When trigonal NbMo$_{2}$Se$_{2}$Te$_{4}$ [P3m1] ((0001) in-plane biaxial strain of -3%) is calculated with r2SCAN+rVV10, the electronic density of states near the Fermi level (within about 0.2 eV) is 0.507 states/eV per atom, the energy difference ΔE with respect to the unstrained lattice is 23.64 meV/atom and the average in-plane normal stress (+ tensile, − compressive) is -5.379 GPa.

We ran SG4 on orthorhombic Al$_{5}$Sn [Cmmm] (same cell size and shape as Al$_{5}$Ge) and found that its electronic density of states near the Fermi level (within about 0.2 eV) is 0.401 states/eV per atom.

When rhombohedral In$_{4}$AsSb$_{3}$ [R3m] is calculated with DFT (PBEsol), the electronic density of states near the Fermi level (within about 0.2 eV) is 0.047 states/eV per atom.

We ran DFT (PBEsol) on tetragonal MgTiGa$_{2}$ [P4/mmm] (under uniaxial strain of +0.8% in the [001] direction) and found that its electronic density of states near the Fermi level (within about 0.2 eV) is 0.372 states/eV per atom, its mean Fermi speed is 5.298 10⁵ m/s, its energy difference ΔE with respect to the unstrained lattice is 0.501 meV/atom and its longitudinal stress in uniaxial tension (+) or compression (−) is 1.206 GPa.

We ran DFT (r2SCAN) on trigonal RbLiHgF$_{6}$ [P312] (same cell size and shape as KLiHgF$_{6}$) and found that its electronic density of states near the Fermi level (within about 0.2 eV) is 1.056 states/eV per atom.

We ran DFT (PBEsol) on tetragonal WMo$_{2}$ [P4/mmm] and found that its electronic density of states near the Fermi level (within about 0.2 eV) is 0.542 states/eV per atom, its Drude ħω_p (rms average over x, y and z) is 7.950 eV, its ω$_{p}$ (basal plane) is 7.970 eV, its ħω_p,c is 7.910 eV, its (ρλ)_avg over directions is 6.662 10⁻¹⁶ Ω m² and its in-plane ρ$_{0}$ × λ (⊥ c) is 6.716 10⁻¹⁶ Ω m².

We ran optB86b-vdW on orthorhombic ScHf$_{4}$Ti [Amm2] (biaxially strained by +2.4% in the (100) plane, cell otherwise fixed) and found that its electronic density of states near the Fermi level (within about 0.2 eV) is 0.810 states/eV per atom.

When monoclinic Ge$_{2}$STe$_{3}$ [Cm] ((001) in-plane biaxial strain of +1.6%) is calculated with rVV10 (remark: doubtful: it relaxed to a cell whose proportions differ from the given one's by over 8%), the electronic density of states near the Fermi level (within about 0.2 eV) is 0.410 states/eV per atom, the energy difference ΔE with respect to the unstrained lattice is 2.321 meV/atom and the average in-plane normal stress (+ tensile, − compressive) is 0.710 GPa.

We ran hybrid DFT (HSE06) on tetragonal Pt$_{8}$NiPd [P4/m] ((001) in-plane biaxial strain of +0.8%) and found that its electronic density of states near the Fermi level (within about 0.2 eV) is 0.500 states/eV per atom, its spin polarisation near the Fermi level is -38.49 % and its maximum site-projected spin moment is 1.490 Bohr magnetons.

We ran r2SCAN+D3(BJ)+SOC on L21 HfPd$_{2}$Sn ((001) in-plane biaxial strain of +1.6%) and found that its electronic density of states near the Fermi level (within about 0.2 eV) is 0.366 states/eV per atom, its mean Fermi speed is 5.431 10⁵ m/s, its energy difference ΔE with respect to the unstrained lattice is -0.766 meV/atom and its average in-plane normal stress (+ tensile, − compressive) is -0.241 GPa.

When orthorhombic Ti$_{3}$WPd$_{2}$ [Cmmm] (at 4.5 gigapascals) is calculated with DFT (PBEsol), the electronic density of states near the Fermi level (within about 0.2 eV) is 0.920 states/eV per atom.

We ran DFT (r2SCAN) on NbNiSi [I4/mmm] (on the lattice of ZrNiSi) and found that its electronic density of states near the Fermi level (within about 0.2 eV) is 0.760 states/eV per atom, its Drude ħω_p (rms average over x, y and z) is 3.304 eV, its ω$_{p}$ (basal plane) is 3.007 eV, its ħω_p,c is 3.830 eV, its (ρλ)_avg over directions is 13.97 10⁻¹⁶ Ω m² and its in-plane ρ$_{0}$ × λ (⊥ c) is 16.12 10⁻¹⁶ Ω m².

When cubic HfIrGa [F-43m] (same cell size and shape as HfIrSn) is calculated with LAK, the electronic density of states near the Fermi level (within about 0.2 eV) is 1.534 states/eV per atom and the mean Fermi speed is 2.324 10⁵ m/s.

We ran HSE12s on hexagonal ZrSi$_{2}$ [P6$_{2}$22] and found that its electronic density of states near the Fermi level (within about 0.2 eV) is 0.342 states/eV per atom.

When tetragonal SrLa$_{2}$Hg$_{3}$ [P4/mmm] is calculated with r2SCAN+SOC, the electronic density of states near the Fermi level (within about 0.2 eV) is 0.914 states/eV per atom.

When cubic SrAu$_{4}$Sb [F-43m] is calculated with AM05, the electronic density of states near the Fermi level (within about 0.2 eV) is 0.339 states/eV per atom.

When rhombohedral Ca$_{2}$Mg$_{3}$Pd [R-3m] is calculated with optPBE-vdW (remark: doubtful), the electronic density of states near the Fermi level (within about 0.2 eV) is 0.556 states/eV per atom.

When orthorhombic V$_{5}$Pd [Cmmm] is calculated with HSE03, the electronic density of states near the Fermi level (within about 0.2 eV) is 0.671 states/eV per atom.

When tetragonal MgCd$_{2}$Sn [P4/mmm] is calculated with DFT-LDA, the electronic density of states near the Fermi level (within about 0.2 eV) is 0.389 states/eV per atom.

When hexagonal Sc$_{2}$AlN [P6$_{3}$/mmc] is calculated with optB86b-vdW, the electronic density of states near the Fermi level (within about 0.2 eV) is 0.561 states/eV per atom.

When hexagonal TiNiGe [P-6m2] is calculated with hybrid DFT (HSE06), the electronic density of states near the Fermi level (within about 0.2 eV) is 0.413 states/eV per atom, the mean Fermi speed is 4.602 10⁵ m/s, the modulus of rigidity (Hill average) is 84.00 GPa, the Young's modulus (Voigt–Reuss–Hill average) is 216.7 GPa, the c$_{11}$ is 324.4 GPa and the c$_{12}$ is 137.1 GPa.

We ran hybrid DFT (HSE06) on orthorhombic TaWZr$_{2}$C$_{4}$ [Pmm2] and found that its electronic density of states near the Fermi level (within about 0.2 eV) is 0.456 states/eV per atom.

When hexagonal Sc$_{2}$CAs [P6$_{3}$/mmc] is calculated with DFT (PBEsol), the electronic density of states near the Fermi level (within about 0.2 eV) is 0.250 states/eV per atom, the modulus of rigidity (Hill average) is 68.09 GPa, the Young's modulus (Voigt–Reuss–Hill average) is 171.8 GPa, the c$_{11}$ is 195.7 GPa, the c$_{12}$ is 86.14 GPa and the c$_{13}$ is 72.14 GPa.

When HfTa2TiN2 [Pm] is calculated with HSEsol, the electronic density of states near the Fermi level (within about 0.2 eV) is 0.208 states/eV per atom.

We ran vdW-DF on cubic Hf$_{2}$RuPd [Fm-3m] and found that its electronic density of states near the Fermi level (within about 0.2 eV) is 0.740 states/eV per atom and its mean Fermi speed is 4.668 10⁵ m/s.

We ran DFT (r2SCAN) on rhombohedral Mg$_{2}$Zn$_{3}$Al [R-3m] ((0001) in-plane biaxial strain of -0.8%) and found that its electronic density of states near the Fermi level (within about 0.2 eV) is 0.306 states/eV per atom, its energy difference ΔE with respect to the unstrained lattice is 0.947 meV/atom and its average in-plane normal stress (+ tensile, − compressive) is -0.998 GPa.

When La2CuGe [Fm-3m] is calculated with DFT (PBEsol), the electronic density of states near the Fermi level (within about 0.2 eV) is 0.873 states/eV per atom, the mean Fermi speed is 2.920 10⁵ m/s, the modulus of rigidity (Hill average) is 19.08 GPa, the Young's modulus (Voigt–Reuss–Hill average) is 52.03 GPa, the c$_{11}$ is 82.80 GPa and the c$_{12}$ is 53.94 GPa.

We ran DFT-LDA on rhombohedral Ce$_{2}$Rh [R-3m] and found that its electronic density of states near the Fermi level (within about 0.2 eV) is 2.535 states/eV per atom and its mean Fermi speed is 1.498 10⁵ m/s.

We ran r2SCAN+SOC on tetragonal AgSn$_{2}$ [I4/mcm] (same cell size and shape as AgIn$_{2}$) and found that its electronic density of states near the Fermi level (within about 0.2 eV) is 0.378 states/eV per atom.

We ran DFT (r2SCAN) on BaZnGa2Al [I-4m2] and found that its electronic density of states near the Fermi level (within about 0.2 eV) is 0.319 states/eV per atom, its Drude ħω_p (rms average over x, y and z) is 4.628 eV, its ω$_{p}$ (basal plane) is 5.000 eV, its ħω_p,c is 3.775 eV, its (ρλ)_avg over directions is 17.41 10⁻¹⁶ Ω m² and its in-plane ρ$_{0}$ × λ (⊥ c) is 15.88 10⁻¹⁶ Ω m².

We ran hybrid DFT (HSE06) on orthorhombic TiW [Cmm2] and found that its electronic density of states near the Fermi level (within about 0.2 eV) is 0.916 states/eV per atom.

We ran DFT (r2SCAN) on tetragonal SrNiGe$_{3}$ [I4mm] and found that its electronic density of states near the Fermi level (within about 0.2 eV) is 0.326 states/eV per atom.